Calculated properties

When Ti5C4N in R-3m is calculated with r2SCAN, the shortest Ti–C bond length is 2.12 Å and the shortest Ti–N bond length is 2.17 Å.

We ran r2SCAN on migration of the beryllium interstitial in orthorhombic YF3 (doubly positive) and found that its migration barrier along [0 1 0] is 0.83 eV and its 3D migration energy Em (upper bound) is 1.34 eV.